DFT results

At the PBEsol with spin–orbit coupling level, Sb3ZnZr5 (space group P6_3/mcm, #193) shows a ħΩ_p of 2.5 eV, an RMS Fermi speed of 0.31 ×10⁶ m/s, a logarithmic moment ωln of the Eliashberg function of 17 meV, a ħω̄_2 of 19 meV, an EPC constant λ × second moment of the phonon energy ⟨ω²⟩ of 96 meV² and a phonon energy at 50% of the integrated e-ph coupling strength λ of 18 meV.
At the r²SCAN+U level, CaMnO6Sb (space group P-31c, #163) shows a F_vib including zero-point energy at 50 K of 67 meV per atom, a F_vib including zero-point energy at 100 K of 65 meV per atom, a F_vib including zero-point energy at 200 K of 56 meV per atom, a F_vib including zero-point energy at 298 K of 40 meV per atom, a F_vib including zero-point energy at 600 K of -45 meV per atom and a F_vib including zero-point energy at 1000 K of -213 meV per atom.